First-principles data

When orthorhombic TiMoPtSi3 (Amm2, no. 38) is calculated with mBEEF, the calculated bandgap energy is 0.00 eV.
When orthorhombic TiMoCo (Imm2, no. 44) is calculated with vdW-DF-cx, the calculated bandgap energy is 0.00 eV.
We ran DFT (r2SCAN) on orthorhombic HfZrTi2Nb4Ge4 (Amm2, no. 38) (at a pressure of 4 GPa) and found that its calculated bandgap energy is 0.00 eV.
When hexagonal RbPbBi (P6_3mc, no. 186) (+2% biaxial strain parallel to (11-20)) is calculated with evGW0@r2SCAN, the calculated bandgap energy is 0.42 eV.
When trigonal ScAgSe2 (P3m1, no. 156) is calculated with hybrid DFT (HSE06), the calculated bandgap energy is 2.10 eV.
When tetragonal PbGe7 (P-4m2, no. 115) is calculated with TASK, the calculated bandgap energy is 0.00 eV.
When monoclinic La4PtPS2 (P2/m, no. 10) is calculated with GAM, the calculated bandgap energy is 0.00 eV.
When trigonal CsK5P2 (P3m1, no. 156) is calculated with DFT-PBEsol, the calculated bandgap energy is 0.19 eV.